Formula  Space group  Case  Functional  Remark  Result
amorphous In-Zn oxide (In:Zn = 5:1)  -  In atom (bonded to 6 O at 2.06 to 2.45 Å), defect-free, quenched sample 5  HSE06 on r²SCAN geometries  such values missed their lab check, which had only other elements; a learned potential made the glass  C_Q(¹¹⁵In) 329 MHz
reaction NiCl2* → NiCl* + Cl* on Ni-terminated δ-Ni2Si(100) (axes b < a < c) precovered with 3.8 N(CH3)2 per nm²  -  1.05 nm² surface supercell  r²SCAN+rVV10//rev-vdW-DF2  the same calculation in rev-vdW-DF2 missed its lab check on clean surfaces' barriers; the layer rearranges into a higher form than its reference, and a lower one may exist; may include the slab's own magnetism; the surface itself rearranges  reverse reaction barrier with respect to separately adsorbed products 0.90 eV
bulk solid phase of AlF3  R-3c  etch reaction AlF3(s) + PEt3(g) → AlF3(PEt3)(g)  ωB97M-V//r²SCAN+rVV10  only r2SCAN+rVV10 has a lab check's verdict  ΔE_rxn per atom removed (overall reaction) 1.61 eV
otherwise H-covered Ge(001) with a (2×1) reconstruction  -  reaction AsCl3(g) → AsCl2* + Cl* (dissociative adsorption) at the two atoms of one dimer (bare Ge and bare Ge), surface cell area 2.56 nm²  RPBE//r²SCAN+rVV10  not checked against measurements  E_ads before reaction (negative = bound) 0.04 eV; reaction energy relative to the separated reactants -1.20 eV
Ta2O5 (amorphous, 4.7 surface OH per nm²)  -  N atom (in C7H12NOZr; bonded to 2 C and Zr) of the adsorbed product of the step O-Zr(C5H5)(NMe2)2* + H2O → O-Zr(C5H5)(NMe2)(OH)* + HNMe2 (earlier: ZrCp(NMe2)3 binds at O-H and loses NMe2 as HNMe2), 0.79 nm⁻² coverage  r²SCAN ΔSCF on r²SCAN+rVV10 geometries  not checked against measurements; one small patch, and a learned potential made the glass; the surface is metastable, as it has a lower form; the product may have lower forms  ΔE_B(N 1s) referenced to the mean of 3 N atoms bonded to 2 C and Zr in gas-phase CpZr(NMe2)3 -0.18 eV; initial-state part of the N 1s shift (relative to N bonded to 2 C and Zr in gaseous ZrCp(NMe2)3, a mean over 3 such atoms) 0.65 eV; final-state (screening) part of the N 1s shift (relative to N bonded to 2 C and Zr in gaseous ZrCp(NMe2)3, a mean over 3 such atoms) -0.83 eV
Si_Sn point defect in unsupported puckered 2D SnSe  -  -  rev-vdW-DF2  an unsure charge correction; such values missed their lab check  E(2+/0) - E_VBM 0.00 eV; E_CBM - E(2+/0) 1.02 eV; (+2/0) transition level referenced to vacuum -4.54 eV
clean Ru(0001)  -  C atom (bonded to O and Co, and to 3 Ru of the surface; one of 4 alike) of intact adsorbed dicobalt hexacarbonyl tert-butylacetylene, 0.63 nm⁻² coverage  r²SCAN ΔSCF on r²SCAN+rVV10 geometries  its lab check passed, but had no case like this; partly dissociated, with a bond stretched by over 18%  BE(C 1s) relative to the Fermi edge with single-line experimental calibration 285.25 eV
zinc-blende gallium arsenide  -  Si-on-As substitution next to a Si-on-As substitution (Si_As–Si_As), charge -1, spin 1/2, about C2v symmetry, nucleus: Si with 4 Ga at 2.38 to 2.44 Å, part of the defect and with the most spin, mean of 2 alike  PBEsol on HSE06 geometries  probably depends on the cell's size  site spin magnetisation (Voronoi-cell integration) 0.096 electrons